SrMg2Hg6 (space group Immm), +2.4% biaxial strain in the (001) plane; DFT (PBEsol); near-Fermi-level density of states (DOS, window half-width ≈ 0.2 eV): 0.366 states/eV per atom; average in-plane stress (tensile positive): 1.057 GPa